Simulation summary

- In2AlAsSb2 (space group F222), +2% uniaxial strain along [001]: DFT (r2SCAN) longest In bond length in the first coordination shell 3.166 Å, mean strain normal to the load axis -0.464 %
- NiAgCu6 (space group Pmm2), +1% biaxial strain in the (010) plane: hybrid DFT (HSE06) volume 12.7 Å³/atom
- LiAgGeN₂ (space group P4̄m2): DFT (PBEsol) lowest optical-branch frequency at the BZ center (negative for an imaginary mode) 14.49 cm^-1
- Ag₂SnGeSi₂P₆ (space group P1), P1 chemical order, 43% hetero-pairs: DFT (PBEsol) volume 20.7 Å³/atom
- AgNiF4 (space group P21/c), spins 90° spiral: DFT (PBEsol) average DOS within approximately ±0.4 eV of the Fermi level 0.585 states/eV per atom, maximum local spin moment 1.167 Bohr magnetons, ΔE with respect to the FM-start solution 30.20 meV per Ni atom
- HfPdCoGa (space group F4̄3m): SCAN average DOS within approximately ±0.2 eV of the Fermi level 0.264 states/eV per atom, mean Fermi velocity ⟨v_F⟩ 5.234 10⁵ m/s, spin polarisation near the Fermi level 44.92 %, maximum local spin moment 1.677 Bohr magnetons
- B20 CrSi, -1.5% equibiaxial strain in (110): DFT (r2SCAN) (remark: doubtful) total energy per atom referenced to zero strain 7.744 meV per atom
- Cd₂Zn₃S₂Te₃ (space group R3m), -1% equibiaxial strain in (0001): hybrid DFT (HSE06) calculated minimum direct energy gap 0.905 eV, total energy per atom referenced to zero strain 1.732 meV per atom, half-trace of the in-plane stress tensor (compression negative) -0.999 GPa
- ordered Bi₂S₀.₅Se₂.₅ (space group C2/m): DFT (r2SCAN) electron band mass 0.19 m_e
- Pb₃CdS₂Se₂ (space group R3m), -0.75% equibiaxial strain in (112̄0): GW (G0W0 from r2SCAN) calculated E_g 1.00 eV
- Ba₃FeSn₂O₉ (space group P3̄m1), P = 2.5 GPa: AM05 volume 13.4 Å³/atom
- CsInCdCl₆ (space group P312): DFT (PBEsol) second-order elastic constant C33 17.90 GPa, second-order elastic constant C44 6.40 GPa, polycrystalline Poisson's ratio ν (Hill average) 0.336, aggregate compressional wave velocity V_P 2.791 km/s, polycrystalline transverse sound velocity 1.387 km/s, θ_D from the mean sound velocity 144.4 K
- Fe₅Pt₄Pd (space group Pmmm), P = 12 GPa: r2SCAN-L net magnetic moment μ 1.61 Bohr magnetons per atom
- beta-PbO2 (space group P42/mnm), +1% biaxial strain in the (110) plane, other dimensions held: DFT (LDA) calculated E_g 0.00 eV [lab value: unstrained PbO2 (β, P42/mnm): optical gap 1.7 eV]
- Zr₇AlN₂ (space group Fm3̄m): DFT (r2SCAN) D_calc 6.245 g/cm³, mean nearest-neighbour (NN) spacing 2.446 Å, length of lattice vector a 9.036 Å, avg. 1NN shell distance (Zr site) 2.727 Å
- Fe₃Co₃Pt₄ (space group P3m1): EAM (force field) (remark: without LO-TO splitting) highest Γ-point phonon frequency 310 cm^-1